r2SCAN predicts that Ca$_{3}$Cu$_{4}$Sb$_{4}$ (calcium copper antimonide) [P$\bar{3}$m1] has a Cu–Sb nearest-neighbor distance of 2.54 Å and a Ca–Sb nearest-neighbor distance of 3.19 Å.
r2SCAN+U+rVV10 gives Rb3Mn2Br4Cl3 [Immm] a Mn–Cl nearest-neighbor distance of 2.52 Å, a Mn–Br nearest-neighbor distance of 2.66 Å and a Rb–Br nearest-neighbor distance of 3.39 Å.
r2SCAN gives TaAu2 [I4/mmm] a Ta–Au nearest-neighbor distance of 2.86 Å.
r2SCAN predicts that HfCuSi [P4/nmm] has a Cu–Si nearest-neighbor distance of 2.42 Å and a Hf–Si nearest-neighbor distance of 2.73 Å.
r2SCAN+U+rVV10 predicts that CsKCuBr4 [P21/m] has a Cu–Br nearest-neighbor distance of 2.37 Å, a K–Br nearest-neighbor distance of 3.26 Å and a Cs–Br nearest-neighbor distance of 3.56 Å.
r2SCAN gives Ba$_{2}$Pd$_{12}$Si$_{7}$ (barium palladium silicide) [P$\bar{6}$] a Pd–Si nearest-neighbor distance of 2.35 Å and a Ba–Si nearest-neighbor distance of 3.24 Å.
r2SCAN gives BaPd3Cu2 [P6/mmm] a Pd–Cu nearest-neighbor distance of 2.59 Å and a Ba–Cu nearest-neighbor distance of 3.22 Å.
r2SCAN gives the La-Ir-Zn compound LaIr$_{2}$Zn$_{5}$ [Immm] an Ir–Zn nearest-neighbor distance of 2.45 Å and a La–Ir nearest-neighbor distance of 3.04 Å.
r2SCAN predicts that the Hf-Ag-Au compound Hf$_{2}$AgAu$_{3}$ [P4mm] has an Ag–Au nearest-neighbor distance of 2.86 Å and a Hf–Au nearest-neighbor distance of 2.87 Å.
r2SCAN gives Li2DyTmSe4 [P2/m] a Li–Se nearest-neighbor distance of 2.82 Å, a Tm–Se nearest-neighbor distance of 2.82 Å and a Dy–Se nearest-neighbor distance of 2.84 Å.
r2SCAN gives K$_{3}$NaIrO$_{6}$ (potassium sodium iridium oxide) [R$\bar{3}$c] an Ir–O nearest-neighbor distance of 1.87 Å, a Na–O nearest-neighbor distance of 2.38 Å and a K–O nearest-neighbor distance of 2.71 Å.
r2SCAN+rVV10 predicts that I$_{4}$LiO$_{12}$Pd [P$\bar{1}$] has an I–O nearest-neighbor distance of 1.80 Å, a Pd–O nearest-neighbor distance of 2.01 Å and a Li–O nearest-neighbor distance of 2.04 Å.